First-principles data

Mo substituting for Ru at the Σ3 (112)[1-10] symmetric tilt grain boundary in RuAl with the CsCl structure (areal solute density 1/0.87 nm⁻²) was studied in DFT-PBEsol (remark: not checked against measurements), where its min E_seg vs. substitutional solute in bulk RuAl (E_seg < 0: segregation favored) equals -0.69 eV.
the gas-phase reaction Si(CH3)3(N(C(CH3)(NCH3))(CH3)) → CH3NC(CH3)NCH2 + SiH(CH3)3 was studied in ωB97M(2)//PBE0-D3(BJ) (remark: the same calculation in ωB97M-V missed its lab check on main-group barriers), where its activation enthalpy at 298 K (one step) equals 308.4 kJ mol⁻¹.
Within PBEsol on r²SCAN+rVV10 geometries, an unsupported (011) thin film of polar orthorhombic HfO2 (space group Pmn21) with a thickness of 8 metal-atom layers (hkl for a 3.4 × 5.1 × 3.8 Å cell, adsorbate-free, P+ and P− faces assigned as cut) (remark: not checked against measurements) is found to have a bulk energy difference ΔE, parent phase minus monoclinic (P21/c) phase of 115.1 meV per cation.
Within r²SCAN+rVV10, the band of the bend of OH bonded to three Al (the lower in wavenumber of 2 such; 7 modes per cell) on hydroxylated α-Al2O3(0001) with terminal and bridging OH densities of 5.1 and 5.1 nm⁻² (simulation cell of 1.4 nm²) (remark: not checked against measurements) is found to have an IR intensity per cell with the field normal to the surface of 20 km/mol.
Within r²SCAN+rVV10, a free-standing (101) film of 5 cation layers cut from tetragonal (P42/nmc) ZrO2 (indexed on a 3.6 × 3.6 × 5.2 Å cell, with 1 H2O taken up on each face per 45 Å² cell) (remark: this method missed its lab check) is found to have a γ_surf (mean of both faces, relative to the crystal and free H2O at 0 K) of 0.9 J/m2 and a ΔE per adsorbed H2O with respect to the clean film (negative when adsorption is favored) of -1.716 eV.
rutile TiO2 with 2 Gd for Ti and 1 O vacancy in 8 formula units (lowest arrangement found, stress-free, space group C2, the ideal rutile cell's axes a ≤ b) was studied in DFT (LDA) (remark: the same calculation in r2SCAN+rVV10 missed its lab check; undoped rutile TiO2 comes out much too soft), where its soft phonon frequency for polarization along a equals 246 cm^-1, its b-axis soft-mode frequency equals 246 cm^-1, its soft-mode frequency (E ∥ c) equals 87 cm^-1, its fractional soft-mode contribution to ε_ion along a equals 0.17, its proportion of the ionic dielectric response along b arising from the soft phonon equals 0.17 and its soft-mode share of the c-axis lattice permittivity equals 0.24.
the aqueous conversion of [ZnBr(H2O)5]⁺ (octahedral, singlet) to [ZnBr(H2O)3]⁺ (tetrahedral, singlet) (atom balance closed with H2O(liq)) was studied in r²SCAN-D4/SMD//B3LYP-D4 with no outer waters (remark: not checked against measurements), where its standard ΔG at 25 °C equals 6.6 kJ mol⁻¹.
Within harmonic transition-state theory on rev-vdW-DF2, the dissociation of adsorbed Si3H8 into adsorbed SiH3SiH2 and adsorbed SiH3 on the Ru/Si-terminated (110) surface of CsCl-type RuSi (remark: this method missed its lab check on barriers; a bond is so stretched that an adsorbate may be little more than its pieces; the barrier may be too low, as DFT didn't follow the whole path; it probably has a faster way to split) is found to have a 300 °C reverse rate constant per site at unit coverages, log10(k/s⁻¹) of 3.0.
Mo(NH3)F3 adsorbed on Mo/N-terminated β-Mo2N(001) was studied in r²SCAN+rVV10//rev-vdW-DF2 (remark: the same calculation in rev-vdW-DF2 missed its lab check), where its E_f (vs. Mo(s), HF(g), NH3(g), H2(g)) equals -5.07 eV.
Within r²SCAN+rVV10, a surface Zn atom (bonded to 3 O, and to N of the adsorbate; 1.2 Å below the adsorbate-free surface's top heavy atom) beside intact adsorbed pyridine on OH-terminated amorphous InGaZnO4 (6.9 OH nm⁻²) (surface coverage 0.86 nm⁻²) (remark: one small patch, and a learned potential made the glass; the surface is metastable, as it has a lower form; a bond of the surface opens) is found to have a length of the shortest zinc–oxygen bond of 1.92 Å, a longest Zn–O bond length of 1.95 Å and a Zn–N(ads) bond length of 2.08 Å.
Within DFT-r2SCAN, La-substituted wurtzite GaN (4.17% cation-site substitution) (cell and ions relaxed to zero stress, single Ga46La2N48 SQS cell) (remark: not checked against measurements) is found to have an electromechanical coupling coefficient k_t² of 1.6 %.
Within ωB97M-V//ωB97X-D3(BJ), the gas-phase ion-pair formation e⁻ + APTES → CH3CH2OSi(CH2CH2)(OCH2CH3)2⁻ (rearranged) + CH2NH2⁺ + e⁻ (parent molecule: (3-aminopropyl)triethoxysilane) (remark: not checked against measurements) is found to have a thermochemical threshold Eth(0 K) of 8.95 eV.
A vanadium dopant on a Cd site in cadmium telluride was studied in DFT-HSE06 (remark: this method missed its lab check on levels), where its ZPL energy for electron capture by the +1 charge state equals 0.95 eV, its lattice reorganization energy λ (e⁻ capture, initial q = +1) equals 0.29 eV, its mean energy of the phonons coupled to electron capture by a center of charge +1 equals 15 meV, its Huang–Rhys factor S (lower bound, electron capture, q = +1) equals 19.0, its classical electron capture barrier for charge state +1 equals 0.37 eV and its vertical emission energy for radiative electron capture by the +1 state equals 0.66 eV.
Within HSE06 on r²SCAN geometries, an O atom (bonded to 3 In and 1 Zn at 1.99 to 2.34 Å) in amorphous In-Ga-Zn oxide (In:Ga:Zn = 5:1:3) (defect-free, quenched sample 4) (remark: such values missed their lab check; a learned potential made the glass) is found to have an electric quadrupole coupling constant C_Q of the O-17 nucleus of -2.02 MHz.
Within binary-encounter-Bethe (BEB) theory on Hartree-Fock orbitals with an ωB97M-V threshold, gaseous Hf(OH) (name: hydroxohafnium) (remark: not checked against measurements; its ionization threshold is unsure; Hartree-Fock's electronic state may differ from DFT's) is found to have a total ionization cross section at an incident electron energy of 8 eV of 0.767 Å², a total ionization cross section at an incident electron energy of 10 eV of 2.10 Å², a total ionization cross section at an incident electron energy of 12 eV of 3.17 Å², a total ionization cross section at an incident electron energy of 15 eV of 4.38 Å², a total ionization cross section at an incident electron energy of 20 eV of 5.88 Å² and a total ionization cross section at an incident electron energy of 30 eV of 7.37 Å².
the gas-phase reaction Ta(nPr)F4 → TaF4 + nPr was studied in ωB97M(2)//PBE0-D3(BJ), where its bond dissociation energy at 298 K (as an enthalpy) equals 284.8 kJ mol⁻¹.
the electron-induced heterolytic dissociation Ni(CO)3(NH3) → Ni(CO)3⁻ + NH3⁺ in the gas phase was studied in PBE0-D3(BJ)//ωB97X-D3(BJ) (remark: not checked against measurements), where its thermochemical threshold Eth(0 K) equals 9.42 eV.
Within transition-state theory on HSE06-D3(BJ)//r²SCAN+rVV10, the reaction O-H* + MoCp2H2 → O-MoH(C5H5)2* + H2 (MoCp2H2 = bis(cyclopentadienyl)dihydridomolybdenum) at a full inhibitor layer of (dimethylamino)trimethylsilane (bound by SiMe3(NMe2) + H* → SiC3H9* + C2H7N; 2.8 per nm²), less one molecule per cell, on amorphous SiO2 surface with an OH density of 4.1 nm⁻² (1.45 nm² periodic slab, gas held at 10 Pa) (remark: not checked against measurements; a spectator ligand has slipped on or left its metal; one patch of a glass that a learned potential made; the slab has a lower form; with estimated vibrations) is found to have an Arrhenius activation energy of the reaction from the adsorbed state at 250 °C of 2.64 eV, a log10[k(250 °C)/s⁻¹] for the adsorbed precursor state reacting of -12.7, a log10(k_rev/s⁻¹) at 250 °C of -5.6 and a log10 of the reaction probability at 250 °C of -23.0.
Within rev-vdW-DF2//r²SCAN+rVV10, the reaction Hf(NMe2)4 → Hf(NMe2)3* + NMe2* (Hf(NMe2)4 = tetrakis(dimethylamido)hafnium) at a full inhibitor layer of methanethiol (bound by MeSH → CH3S* + ½ H2; 6.3 per nm²) on clean (0001) facet of Ru (supercell area of 1.57 nm²) (remark: not checked against measurements; the inhibitors move aside, over an unknown barrier) is found to have a reaction energy to the adsorbed products, relative to the separated reactants of 1.44 eV.
Within optB88-vdW//rev-vdW-DF2, the reaction Ni(EtCp)2(g) + 6 SiH2Cl2(g) → NiSi2(s) + 2 cyclo[C(CCH2)CHCHCHCH](g) + 4 SiHCl3(g) + 7 H2(g) (remark: this method missed its lab check, putting depositions too far uphill) is found to have a ZPE-uncorrected reaction energy (electronic energies only) of 3.89 eV, a Gibbs free energy of reaction at 200 °C and 1 bar partial pressure of each gas of -0.36 eV, a Gibbs free energy of reaction at 300 °C and 1 bar partial pressure of each gas of -1.06 eV and a Gibbs free energy of reaction at 400 °C and 1 bar partial pressure of each gas of -1.77 eV.
a lone copper adatom at an A step on Cu(111) whose edge has tin in every second site was studied in transition-state theory on RPBE with r²SCAN+rVV10's prefactor (remark: the same calculation in r2SCAN+rVV10 missed its lab check on barriers; the adatom is metastable, as it's lower once it enters or rearranges the surface; the added element's arrangement is assumed; the prefactor is assumed, and may be tenfold off), where its kex,down per path (T = 25 °C) equals 9.6e+08 s⁻¹, its kex,down per path (T = 100 °C) equals 4.4e+09 s⁻¹, its kex,down per path (T = 250 °C) equals 2.5e+10 s⁻¹ and its kex,down per path (T = 400 °C) equals 6.7e+10 s⁻¹.
Within LAK on r²SCAN geometries, an O atom (bonded to 2 In and 1 Ga; 2.63 Å from the defect) at an O vacancy holding one H (charge +1; as H on metal; the missing O was bonded to 3 In and 1 Zn; nearest metals In at 1.9 Å, In at 2.2 Å, In at 2.3 Å, Ga at 3.5 Å and Zn at 3.5 Å) in amorphous In-Ga-Zn oxide (In:Ga:Zn = 2:1:1) (remark: such values missed their lab check; a learned potential made the glass; includes a lasting rearrangement of the glass) is found to have an electric quadrupole coupling constant C_Q of the O-17 nucleus of 4.75 MHz.
Within rev-vdW-DF2, the surface reaction CF4_ads → CF3_ads + F_ads on single-crystal Ir(111) (remark: this method missed its lab check) is found to have an Ea from the adsorbed reactant of 2.06 eV and an apparent activation energy relative to the gas-phase reactant of 1.90 eV.
Within ωB97M-V//ωB97X-D3(BJ), the gas-phase dissociation CF2ClCF2Cl⁻ (much stretched) → CF2ClCF2 + Cl⁻ (parent molecule: 1,2-dichlorotetrafluoroethane) (remark: not checked against measurements) is found to have a 0 K dissociation energy of 0.75 eV.